| Compound | Symmetry | System | Functional | Remark | Bulk modulus B0 [GPa] |
|---|---|---|---|---|---|
| tetragonal hafnium silicon selenide | P4/nmm | - | PBE+D3(BJ) | - | 121 |
| tetragonal ordered Sc0.75Al0.25N | P4/mmm | - | PBE+D3(BJ)-ATM | - | 213 |
| tetragonal ordered In0.5Ga0.5P | P-4m2 | with the lattice vectors of InGaAs2 | PET-OMAD-S (machine-learned potential) | - | 41 |
| ilmenite-type magnesium metastannate | - | - | r²SCAN | - | 160 |
| IrVO4 | P-421m | - | SevenNet-l3i5 (machine-learned potential) | doubtful: it relaxed to a cell whose proportions differ from the given one's by over 8% | 215 |
| orthorhombic In2Ga2PBi3 | Pmm2 | - | PET-MAD-S 1.6 (machine-learned potential) | - | 42 |
| trigonal Cd2ZnS2Se | P3m1 | - | PET-OMat-S (machine-learned potential) | - | 52 |
| hexagonal ordered Ta0.8Nb0.2C | P-6m2 | with the lattice vectors of Ta4NbN5 | r²SCAN | - | 381 |